DFT results

[HSE06 on r2SCAN+rVV10 geometries] wurtzite AlN with In on 8.33% of the cation sites, with the dopants confined to every second basal plane, stress-free, Al44In4N48 cell, lowest unconstrained path found for polarization reversal in 48 formula units (remark: not checked against measurements): switching barrier = 91.4 meV per formula unit
[HSE06 on r2SCAN+rVV10 geometries] wurtzite Al0.75Sc0.25N doped with Be on 18.8% of cation sites and charge-compensated by vacancies on 6.25% of the N sites, fully relaxed, one Al27Sc12Be9N45 SQS, lowest unconstrained polarization switching pathway found for 48 f.u. (remark: not checked against measurements): switching barrier = 37.7 meV per formula unit